DFT results

1. orthorhombic Pca2_1 HfO2 with Gd and Sc on 6.25% and 6.25% of the cation sites and compensating V_O on 3.12% of the O sites, zero stress, one Hf28Gd2Sc2O62 SQS supercell, coherent switching path through the t-phase: r²SCAN (remark: the same calculation in r2SCAN+rVV10 missed its lab check; real films switch at far lower fields) forward intrinsic coercive field (maximum-slope estimate from the switching path) 10.4 MV/cm, backward intrinsic coercive field (maximum-slope estimate from the switching path) 8.0 MV/cm
2. a regular Si-Si bond near the interface of SiO2 on Si0.75Ge0.25(001) strained to Si, 1.6 Å into the Si0.75Ge0.25 from interface 1, total charge 0, reaction: among the atoms of Si-Si + H2O, a step that breaks Si-Si and O-H and forms Si-O, Si-H and Si-O: HISS (remark: one path at one site in one model; not checked against measurements) reaction energy, ΔE 0.32 eV
3. the aqueous cleavage of the Sn-O bond of Sn(OH)3-OSi(OH)3 (a cluster model of a silicate of Sn) by HCl, 3 further explicit waters, etchant at 1 mol/L, its parts already together, a path on which the metal first binds the new group: ωB97M-V/SMD//B3LYP-D4 (remark: this method missed its lab check; includes the metal's uptake of water; the metal may hold too few waters; forms with a further bridge, which can be much lower, were left out) free energy of the pre-reaction complex with respect to the isolated reactants at 25 °C -68.2 kJ/mol, free energy of the Sn–Cl bond-forming transition state TS1 relative to the isolated reactants at 25 °C -33.3 kJ/mol, free-energy difference at 25 °C (first intermediate, with the bond intact and a non-water entering group attached to the metal, minus separated reactants) -89.1 kJ/mol, relative Gibbs energy of TS2 (2 H transfers, 25 °C, separated reactants = 0) -50.7 kJ/mol, relative Gibbs energy ΔG of INT2 (bond uncleaved, incoming non-water group bound to the metal, 25 °C, separated reactants as zero) -57.7 kJ/mol, ΔG‡ for Sn-O bond cleavage via TS3 measured from the separated reactants at 25 °C -37.6 kJ/mol
4. SiO2(101) (α-cristobalite, 4.9 Si-H/nm²), HfCl4 adsorbed, 1.63 nm² of surface per supercell: transition-state theory on optB88-vdW//r2SCAN+rVV10 (remark: not checked against measurements) log10 of the rate constant for non-dissociative desorption in s⁻¹ at 150 °C 11.4, log10 of the rate constant for non-dissociative desorption in s⁻¹ at 250 °C 12.3, log10 of the rate constant for non-dissociative desorption in s⁻¹ at 350 °C 12.9